Computed values

With PBEsol, we obtain for BaPdSi3 (I4mm) an electrical resistivity at 300 K of 21.2 micro-ohm cm.

With PBEsol, we obtain for orthorhombic Ir2Ni (Immm) an electrical resistivity at 300 K of 10.2 micro-ohm cm.